Computed values

With HSE06, we obtain for Cd on Ge's site in rutile GeO2 [P42/mnm] (charge -1, spin 1/2, about D2h symmetry, nucleus: Ge with 6 O at 1.87 to 1.91 Å, 5.76 Å from the atom with the most spin, mean of 2 alike) (remark: the sign means little, as η is near 1) a quadrupole coupling eQVzz/h of ⁷³Ge of -19.6 MHz and a field-gradient asymmetry η of 0.96.